Computed values

Ru(101̄1) slab with a NH₃ adsorbate layer, periodic surface cell of 0.93 square nanometres | harmonic free energies on optB88-vdW//rev-vdW-DF2 (remark: rough, and ignores reactions) | equilibrium areal density of the adsorbate at 200 °C and a NH₃ pressure of 10 Pa: 1.1 per nm² | equilibrium areal density of the adsorbate at 300 °C and a NH₃ pressure of 10 Pa: 0.0 per nm² | equilibrium areal density of the adsorbate at 400 °C and a NH₃ pressure of 10 Pa: 0.0 per nm²
fluorinated α-Al2O3(0001), with 15.3 bridging F per nm², etch step *AlF3 + HCl(g) → *AlF3-Cl + H (on 1 O) (HCl splitting its H-Cl bond), 1.37 nm² cell | ωB97M-V//r2SCAN+rVV10 (remark: not checked against measurements) | E_ads of the reactant prior to reaction (more negative = stronger binding): -0.15 eV
CH₂C(CH₂)N* on Ni/Si-terminated NiSi(111) | rev-vdW-DF2 (remark: the surface itself rearranges) | net adsorbate charge (Bader partitioning of the electron density): -1.96 e | ΔΦ_ads at an area of 1.16 nm² per adsorbate: -0.52 eV | upper end of the adsorbate's harmonic vibrational spectrum: 3037 1/cm
Si–O scission in SiO₂ by F⁻(aq) with NH₄⁺(aq) (cluster model: Si(OSiH₃)₃-OH), extra explicit H2O: 3, etchant: 1 mol/L, preassociated, mechanism: associative | LC-ωPBE-D3(BJ)/SMD//B3LYP-D4 (remark: this method missed its lab check) | reactant-complex free energy at 25 °C, referenced to the free reactants: 16.8 kJ/mol | ΔG‡(TS1) vs. separated reactants (Si–F formation, 25 °C): 48.2 kJ/mol | Gibbs free energy of the first intermediate (adduct) relative to the separated reactants at 25 °C: 28.9 kJ/mol | ΔG of the second intermediate vs. separated reactants (adduct, 25 °C): 54.4 kJ/mol | Gibbs energy ΔG of the Si–O bond-breaking transition state TS3 at 25 °C referenced to infinitely separated reactants: 75.3 kJ/mol | ΔG of the product complex vs. separated reactants (25 °C): 29.1 kJ/mol
amorphous Si₃N₄ film surface with NH₂ and NH site densities of 4.3 and 4.3 nm⁻², respectively, reaction [C2H2N3]* + MoO2Cl2 → Cl* + [C2H2N3]MoO2Cl at a full inhibitor layer of 1,2,4-triazole (bound by triazole + NH2* → C2H2N3* + NH3; 3.4 per nm²), less one molecule per cell,, A = 1.16 nm², P = 10 Pa | transition-state theory on HSE06-D3(BJ)//r2SCAN+rVV10 (remark: not checked against measurements; its edge-sharing tetrahedra may be unusually reactive; one patch of a glass that a learned potential made; the slab has a lower form; with estimated vibrations) | log10 of the net rate per site in s⁻¹ at 250 °C, for this reaction in the absence of competing ones: -14.4 | log10 of the net rate per site in s⁻¹ at 400 °C, for this reaction in the absence of competing ones: -11.2 | log10 of the net rate per site in s⁻¹ at 550 °C, for this reaction in the absence of competing ones: -9.3
monoclinic (P21/c) ZrO2 with Ce on 6.25% of the cation sites, clamped to the polar phase's (001) plane at -1% biaxial strain, in its own lowest orientation, one quasi-random Zr30Ce2O64 cell | r2SCAN+rVV10 | mean BEC of Ce: 5.57 e | mean BEC of Zr: 5.34 e | mean BEC of O: -2.68 e
extra O atom at an interstitial site near the amorphous HfO₂/amorphous In₃GaZn₂O₈ interface, a-HfO₂ side, 5.9 Å from interface 1, nearest neighbors 2 Hf and 1 O (q = +2), 3 Hf (q = -2) | TASK (remark: one site in one model; the same calculation in HSE06 missed its lab check) | Hubbard U of the defect level, U_eff, with q = 0 as the middle charge state: 3.27 eV
L12 scandium trialuminide, Ti-on-Sc substitution (Ti(Sc)) | DFT (PBEsol) (remark: not checked against measurements) | change in defect formation energy at -1.5% volumetric strain under hydrostatic deformation: -57 meV | change in defect formation energy at +1.5% volumetric strain under hydrostatic deformation: 56 meV | formation energy shift under -2% in-plane biaxial strain on (001): -128 meV | formation energy shift under +2% in-plane biaxial strain on (001): 107 meV | strain-induced shift in formation energy, uniaxial stress along [100], ε = -1%: -25 meV | strain-induced shift in formation energy, uniaxial stress along [100], ε = +1%: 23 meV
a single Si adatom on Cu(100) | transition-state theory on r2SCAN+rVV10 (remark: this method missed its lab check on barriers) | rate constant k_hop(25 °C) per path, easiest direction: 0.00054 s⁻¹ | rate constant k_hop(100 °C) per path, easiest direction: 0.94 s⁻¹ | rate constant k_hop(250 °C) per path, easiest direction: 4700 s⁻¹ | rate constant k_hop(400 °C) per path, easiest direction: 520000 s⁻¹
HCHO adsorbed on Si-terminated hexagonal MoSi2(10-11) | optB88-vdW//rev-vdW-DF2 (remark: the same calculation in rev-vdW-DF2 missed its lab check) | adsorption energy (negative values indicate binding): -1.90 eV | formation energy (gas-phase references: CH₄, H₂O, H₂): 0.37 eV
PtCl₂/PtSi(011), Si-terminated, axes b < a < c | detailed balance with unit sticking on RPBE//rev-vdW-DF2 (remark: the same calculation in rev-vdW-DF2 missed its lab check on binding energies) | log10 k_des(200 °C) in s⁻¹: -21.0 | log10 k_des(300 °C) in s⁻¹: -14.5 | log10 k_des(400 °C) in s⁻¹: -10.0
amorphous SiO2 with 4.1 OH per nm², reaction Ru(tmm)(CO)3 → Ru(tmm)(CO)2* + CO (Ru(tmm)(CO)3 = tricarbonyl(trimethylenemethane)ruthenium) at a full inhibitor layer of trimethoxy(propyl)silane (bound by Si(nPr)(OMe)3 + H* → SiC5H13O2* + CH4O; 2.8 per nm²), 1.45 nm² cell, gas at 10 Pa | transition-state theory on HSE06-D3(BJ)//r2SCAN+rVV10 (remark: not checked against measurements; a structure isn't fully relaxed; from a constrained structure, not a true saddle; one patch of a glass that a learned potential made; the final products' energy is unknown; the slab has a lower form; with estimated vibrations) | log10 of the net rate per site in s⁻¹ at 150 °C, for this reaction in the absence of competing ones: -77.8 | log10 of the net rate per site in s⁻¹ at 250 °C, for this reaction in the absence of competing ones: -63.3 | log10 of the net rate per site in s⁻¹ at 350 °C, for this reaction in the absence of competing ones: -53.4
reaction Rh(acac)3* → Rh(CH3C(O)CHC(CH2)O)(acac)2* + H* on Rh(111) precovered with 1.3 acac per nm², 1.57 nm² cell, acac: acetylacetonate | rev-vdW-DF2 | d(C–H) at the transition state for the bond being cleaved: 1.39 Å | magnitude of the TS imaginary frequency with the slab atoms held fixed: 662 1/cm | net Bader charge on the adsorbate in the activated complex: -0.70 e | E_ZPE(TS) − E_ZPE(IS): -0.14 eV
InGaZnO₄ (amorphous, 6.9 surface OH per nm²), Cl atom (in Cl3Ti; bonded to Ti, and to Ga of the surface) of the adsorbed product of the step O-H* + TiCl4 → O-TiCl3* + HCl, areal coverage of 0.86 per square nanometer | PBEsol ΔSCF on r2SCAN+rVV10 geometries (remark: its lab check passed, but had no case like this; one small patch, and a learned potential made the glass; the surface is metastable, as it has a lower form; the product may have lower forms) | Cl 2p3/2 core-electron binding energy (CEBE) from the adsorbate-free substrate's vacuum level on a scale anchored to one measured line: 204.06 eV
amorphous In-Zn oxide (In:Zn = 1:1), In atom (bonded to 5 O at 2.05 to 2.25 Å), defect-free, quenched sample 4 | LAK on r2SCAN geometries (remark: such values missed their lab check, which had only other elements; a learned potential made the glass) | C_Q(¹¹⁵In): 136 MHz
tantalum (Im3̄m, cubic), fully relaxed (110)[001] shear deformation | RPBE (remark: not checked against measurements; in r2SCAN an instability sets in before the peak) | engineering shear strain at peak shear stress: 31.5 %
hydroxylated monoclinic ZrO2(-111), with 4.5 bridging OH per nm², reaction O-H* + Ru(tmm)(CO)3 → O-Ru(CO)3(tmm·H)* (Ru(tmm)(CO)3 = tricarbonyl(trimethylenemethane)ruthenium) at a full inhibitor layer of acetylacetone (enol) (bound by Hacac + OH* → C5H7O2* + H2O; 3.0 per nm²), less one molecule per cell,, 1.33 nm² cell | r2SCAN+rVV10 (remark: not checked against measurements; the reference layer relaxed to a lower form) | E_TS − E(separated reactants): 0.96 eV | activation barrier from the adsorbed state: 1.57 eV | transition-state destabilization by the inhibitor (positive if raised), inhibited minus uninhibited surface at their respective best sites: 0.74 eV | adsorbed-product state energy with respect to the isolated reactants: 0.18 eV
a-In–Ga–Zn–O with cation ratio In:Ga:Zn = 2:1:3, In atom (neighbours O at 2.11, 2.18, 2.23, 2.23, 2.27 and 2.27 Å; nearest metal In at 3.15 Å; 4.1 Å from the defect) at an O vacancy (charge +1; the missing O was bonded to 2 In, 1 Ga and 1 Zn; nearest metals Ga at 1.8 Å, In at 2.3 Å, In at 2.4 Å, Zn at 2.5 Å and Ga at 3.2 Å) | r2SCAN meta-GGA (remark: a learned potential made the glass; it may ionize in a larger cell; this form is never the stable one in HSE06) | N_s↑ − N_s↓ in the atom's PAW sphere: 0.006 electrons | on-site p spin magnetisation within the PAW radius: 0.000 electrons | n_d↑ − n_d↓ in the atom's PAW sphere: 0.000 electrons
chd adsorbed on Al-terminated RuAl(100) precovered with 9.3 Al per nm², 1.07 nm² cell, chd: 1,3-cyclohexadiene | rev-vdW-DF2 | net adsorbate charge (Bader partitioning of the electron density): -1.32 e | adsorption-induced work function shift Δφ: -0.36 eV | upper end of the adsorbate's harmonic vibrational spectrum: 3048 1/cm
the gas-phase reaction Lu(NEt2)3 → LuH(NEt2)2 + EtN=CHMe | PBE0-D3(BJ) (remark: not checked against measurements) | reaction enthalpy at 298 K: 183.9 kJ/mol | ΔS of reaction at T = 298 K and p = 1 bar: 198 J/(mol K)
a-In–Ga–Zn–O with cation ratio In:Ga:Zn = 4:2:3, O atom (bonded to 2 In and 2 Zn; 3.06 Å from the defect) at an O vacancy holding one H (charge -1; as H on metal; the missing O was bonded to 2 In and 1 Zn; nearest metals In at 1.7 Å, In at 2.1 Å, Zn at 2.1 Å, In at 3.4 Å and In at 3.5 Å) | LAK on r2SCAN geometries (remark: such values missed their lab check; a learned potential made the glass; metals trap two of the electrons, and in HSE06 such forms are almost never as stable as charge +1) | C_Q (e²qQ/h) of ¹⁷O: 1.70 MHz
amorphous In-Zn mixed oxide with a molar In-to-Zn ratio of 1:5, In atom (bonded to 5 O; 1.80 Å from the defect) at an O vacancy (charge +2; the missing O was bonded to 2 In and 2 Zn; nearest metals In at 1.8 Å, Zn at 2.2 Å, Zn at 2.5 Å, In at 2.9 Å and Zn at 3.2 Å) | LAK on r2SCAN geometries (remark: such values missed their lab check, which had only other elements; a learned potential made the glass) | C_Q(¹¹⁵In): 209 MHz
zinc-blende ZnS(110) with 1 ML of H₂S (one per surface Zn), one-third dissociated into SH and H, band of the S-H stretch of SH2 bonded to Zn (mixed with the S-H stretch of SH bonded to Zn; the highest in wavenumber of 6 such; one mode per cell), slab model with a cell area of 1.2 nm² | rev-vdW-DF2 | ⟨d⟩ of the stretching bonds: 1.360 Å
polar orthorhombic ZrO₂ (space group 29) with cation-site Mg at 9.38% and compensating O vacancies on 4.69% of the O sublattice, zero stress, single Zr₂₉Mg₃O₆₁ SQS, single domain, axis 1 ∥ long axis, axis 3 ∥ P (fluorite reference) | r2SCAN+rVV10 (remark: not checked against measurements; a more distorted form of the stress-free polar phase is lower) | piezoelectric charge constant d31: 3.2 pm/V | piezoelectric charge constant d32: -3.4 pm/V | piezoelectric charge constant d15: 3.3 pm/V | piezoelectric charge constant d24: 16.3 pm/V